Computed values

InGaZnO4 (amorphous, quench rate = 270 K/ps), In atom (bonded to 5 O; 3.35 Å from the defect) at an O vacancy (charge 0; the missing O was bonded to 2 Ga and 1 Zn; nearest metals Zn at 1.6 Å, Ga at 1.8 Å, Ga at 1.8 Å, Zn at 3.2 Å and In at 3.4 Å); HSE06 on r2SCAN geometries (remark: such values missed their lab check, which had only other elements; a learned potential made the glass); ¹¹⁵In C_Q 200 MHz